When tetragonal PtInSi (P4/nmm) is calculated with r²SCAN-L, the theoretical bandgap is 0.0 eV.

We ran PBEsol on a sheet of MnSeTe (two layers, parallel, Se over Se) and found that its magnetic moment is 1.0 μB/atom.

When tetragonal CePt4 (I4/mmm) is calculated with PBEsol, the θD from elastic constants is 172.1 K.

When tetragonal YNi2B2C (I4/mmm) is calculated with HSE06, the heat of formation is -0.5 eV per atom.

When full-Heusler VRu2Si is calculated with PET-OMat-S (machine-learned potential) (remark: not the ground state), the heat of formation is -0.5 eV per atom.

We ran TASK on Rh4Co2Al3Pt3 (Cmmm) (1 + 1 superlattice) and found that its N(E) within ~0.4 eV of EF is 0.800 states/eV per atom, its spin polarisation near the Fermi level is -44.99 % and its max. atomic spin moment ms is 1.970 μ_B.

We ran optB88-vdW on Ca2PtRhSi2 (P-4m2) (1 + 1 superlattice) and found that its N(E) within ~0.4 eV of EF is 0.572 states/eV per atom.

When orthorhombic CoCuAuNi2 (Pmn21) (2 + 2 superlattice) is calculated with r2SCAN (remark: doubtful), the heat of formation is 0.1 eV per atom.

We ran PBEsol on Hf2Sn (I4/mcm) (remark: doubtful: two programs disagree under PBEsol) and found that its Im(ñ) at 589 nm is 2.369.

When triclinic BaSrO4 (P-1) (2 + 2 superlattice) is calculated with RS-DDH (remark: doubtful: the cells may differ in a second way, such as a distortion that only some of them made, so their differences needn't come from the stated change), the theoretical bandgap is 5.2 eV.

We ran PBEsol+DMFT on tetragonal BaCo2Ga2 (I4/mmm) and found that its theoretical bandgap is 0.0 eV.

When monoclinic Zr2MoWSe8 (Pm) (1 + 1 superlattice) is calculated with HSE06+D3(BJ), the N(E) within ~0.4 eV of EF is 0.341 states/eV per atom.